First-principles data

With r2SCAN+SOC, we obtain for the (101) face of AuIn4Rh [P4/mmm, tetragonal] (3.7 Å slab) a computed bandgap of 0.00 eV.
Calculations on a neutral sulfur vacancy (next to 2 Mo and 1 W) in a sheet of MoS2Te2W (36-atom cell, μ_i = μ_i(pure element)) with r2SCAN meta-GGA yield a formation energy E_f of 3.47 eV.
Calculations on Cd2CsKSb2 [P-3m1, trigonal] with DFT (PBEsol) yield a bulk modulus of 23 GPa.
Calculations on tin incorporated on the iodine sublattice (site 1 of 2) in AuI4O12Rb [C2, monoclinic] (1 in every 8 substituted) with r2SCAN meta-GGA (remark: doubtful: it includes the strain energy of another functional's geometry) yield an energy of substitution of -1.06 eV.
With r2SCAN+D3(BJ), we obtain for phosphorus incorporated on the sulfur sublattice in Ag2Bi2O2SSe [P4mm, tetragonal] (1 in every 4 substituted) (remark: doubtful) a net spin magnetic moment per cell of 0.996 μB.
In experiments on CoPt3 (Pm-3m), the ordered moment is 1.64 μB (Cu3Au type, for Co, atomically ordered). With AM05, we obtain for CoPt3 [Pm-3m] an electronic density of states near the Fermi level (within about 0.4 eV) of 1.394 states/eV per atom, a spin polarisation of the electronic states near the Fermi level of -46.47 % and a maximum local spin moment of 1.946 μB.
Calculations on the (010) face of CuRh5 [C2/m, monoclinic] (7.5 Å slab) with HISS (remark: doubtful: it includes the strain energy of another functional's geometry) yield an E_surf of 2.44 J m-2.
Calculations on the (110) face of CoNi2Pd [P4/mmm, tetragonal] (3.6 Å slab) with vdW-DF2 yield an electronic density of states near the Fermi level (within about 0.2 eV) of 1.412 states/eV per atom and a maximum local spin moment of 1.876 μB.
With HSE06 hybrid DFT, we obtain for the (10-10) face of SnZr2 [P6_3/mmc, hexagonal] (8.7 Å slab) an electronic density of states near the Fermi level (within about 0.2 eV) of 0.601 states/eV per atom.
With HSE06 hybrid DFT, we obtain for the (11-20) face of AlGa2InP4 [P3m1, trigonal] (9.8 Å slab) a mean nearest-neighbour distance of 2.362 angstrom, a slab thickness d between the centres of the outermost atoms of 8.684 angstrom and a shortest interatomic contact of 2.288 angstrom.
Calculations on zinc incorporated on the gold sublattice (4-fold site) in AuH3K [I4/mmm, tetragonal] (1 in every 8 substituted) with HSE06 hybrid DFT (remark: doubtful) yield a computed largest energy gap near the Fermi level of 1.276 eV, a net spin magnetic moment per cell of 0.000 μB and a maximum local spin moment of 0.000 μB.
With DFT (PBEsol), we obtain for the (010) face of Co2Ge4Hf3 [C2/m, monoclinic] (7.9 Å slab) an E_surf of 1.82 J m-2.
With GAM, we obtain for selenium incorporated on the sulfur sublattice in SSc2 [P6_3mc, hexagonal] (1 in every 8 substituted) (remark: doubtful: it includes the strain energy of another functional's geometry) an energy of substitution of 0.90 eV.
With HSE06 hybrid DFT, we obtain for the (11-20) surface of V4GeSiN2 [P-6m2] (7.3 Å film) (remark: doubtful: it includes the strain energy of another functional's geometry) an E_surf of 1.94 J m-2.
Calculations on a sheet of In2TeSe [P63mc] (2 layers) with DFT-LDA (remark: doubtful) yield an E_vac − E_VBM of 5.83 eV.
Calculations on the (010) surface of Be2ZnSe3 [Cc] (5.6 Å film) with BEEF-vdW (remark: doubtful: it includes the strain energy of another functional's geometry) yield an E_surf of 0.49 J m-2.